Calculated properties

HSE06 run on F6NaPbRb2 (space group I4/m) finished: largest magnitude of the magnetisation integrated over one Pb-centred atomic sphere = 0.19 μ_B, largest magnitude of the magnetisation integrated over one F-centred atomic sphere = 0.10 μ_B
HSE06 run on RbAgIrF6 (space group C2) finished: largest magnitude of the magnetisation integrated over one Ir-centred atomic sphere = 0.54 μ_B